First-principles data

gas-phase ion-pair formation e⁻ + StBu → (CH3)2CS⁺ + CH3⁻ + e⁻, parent molecule: tert-butanethiyl radical by CCSD(T)//ωB97X-D3(BJ) (remark: not checked against measurements) => thermochemical threshold at 0 K 9.88 eV